r2SCAN meta-GGA run on Sb on the Si site at the (131) twin boundary in C54 TiSi2, substituting for Si 3.3 Å from the boundary plane, one solute atom per 0.73 nm², with a the shortest axis and c the longest (remark: not checked against measurements) finished: solute segregation energy, referenced to a substitutional site in bulk TiSi2 (negative values favour segregation) = 0.10 eV